Crystal & Space group & System & Theory & Remark & Highest phonon wavenumber at q = 0 (without LO–TO splitting) [cm⁻¹] \\
\hline
SrAu2Zn2 & P4/nmm & - & MACE-MPA-0 (machine-learned potential) & without LO-TO splitting & 165 \\
TiWS2Se2 & P-3m1 & - & GFN1-xTB (tight binding) & doubtful: it relaxed to a cell whose proportions differ from the given one's by over 8%; without LO-TO splitting & 413 \\
FeSi2C6P6 & P-31m & - & rVV10 & without LO-TO splitting & 1223 \\
MnAu3Cd & P2_1/m & - & PBEsol & without LO-TO splitting & 177 \\
NiAg2Al3 & P3m1 & - & MACE-MPA-0 (machine-learned potential) & without LO-TO splitting & 302 \\
C2N2Se & Cmce & P = 8 GPa & HSE06+D3(BJ) & without LO-TO splitting & 2359 \\
Pb2HgSeTe2 & I4/mmm & - & PET-OMat-S (machine-learned potential) & without LO-TO splitting & 162 \\
NbRuCoTi & F-43m & - & PET-OMat-S (machine-learned potential) & not the ground state; without LO-TO splitting & 229 \\